orthorhombic Hf<sub>3</sub>AlN(001) on a pyrite-type CuS<sub>2</sub>(100) substrate by r2SCAN+rVV10 → work of separation 3.89 J m-2, minimum interfacial distance 2.38 angstrom, V<sub>CPD</sub> -1.61 eV
orthorhombic PtSi(101) on a zircon-type HfSiO<sub>4</sub>(101) substrate by r2SCAN+rVV10 (remark: this method failed a lab check: work of separation) → work of separation 1.18 J m-2
Ag(001) on top of Li<sub>3</sub>PO<sub>4</sub>(110) by r2SCAN+rVV10 (remark: this method failed a lab check: a work of adhesion's change between two substrates) → work of separation 0.400 J m-2, adhesion work (no more than twice the surface energy of the metal) 0.402 J m-2, Young's contact angle 134 degrees
perovskite YScO<sub>3</sub>(100) on an orthorhombic perovskite NaMgF<sub>3</sub>(001) substrate by r2SCAN+rVV10 → work of separation 2.15 J m-2, minimum interfacial distance 1.99 angstrom, potential step due to the interface dipole 0.566 eV
orthorhombic PdGe(011) on a trigonal Sb<sub>2</sub>Te(0001) substrate by r2SCAN+rVV10 → work of separation 0.762 J m-2, minimum interfacial distance 2.70 angstrom, V<sub>CPD</sub> 0.328 eV
orthorhombic SiS<sub>2</sub>(110) on a tetragonal Bi<sub>2</sub>O<sub>2</sub>Se(103) substrate by r2SCAN+rVV10 → work of separation 0.212 J m-2, minimum interfacial distance 2.82 angstrom, potential step due to the interface dipole -0.0662 eV
hexagonal CaP(10-10) on a rhombohedral Ca<sub>2</sub>AsI(0001) substrate by r2SCAN+rVV10 → work of separation 0.754 J m-2, minimum interfacial distance 2.91 angstrom, potential step due to the interface dipole -1.54 eV
trigonal Ag<sub>2</sub>BaS<sub>2</sub>(0001) on a rhombohedral KLuS<sub>2</sub>(10-14) substrate by r2SCAN+rVV10 → work of separation 0.806 J m-2, minimum interfacial distance 2.52 angstrom, potential step due to the interface dipole 0.693 eV
Fm-3m Al(111) on P-421c Pd4Se(110) by r2SCAN+rVV10 → work of separation 4.55 J m-2, minimum interfacial distance 2.46 angstrom, V<sub>CPD</sub> -0.502 eV
cubic ZrMo<sub>2</sub>(100) on an orthorhombic Sb<sub>2</sub>S<sub>3</sub>(100) substrate by r2SCAN+rVV10 (remark: this method failed a lab check: work of separation) → work of separation 3.64 J m-2
cubic ZnSe(110) on a tetragonal CdZnTe<sub>2</sub>(100) [zincblende (110)] substrate by r2SCAN+rVV10 → work of separation 0.169 J m-2, minimum interfacial distance 3.58 angstrom, potential step due to the interface dipole -0.0342 eV
cubic CdF<sub>2</sub>(111) on a cubic Ar(111) substrate by r2SCAN+rVV10 → work of separation 0.171 J m-2, minimum interfacial distance 3.49 angstrom, potential step due to the interface dipole 0.273 eV